Compound; Symmetry; Functional; Result
La3CSe2; Fddd; r2SCAN+rVV10; "minimum La–C interatomic distance 2.72 Å; minimum La–Se interatomic distance 2.98 Å"
UMoC2; Pnma; r2SCAN; "minimum Mo–C interatomic distance 2.15 Å; minimum U–C interatomic distance 2.39 Å"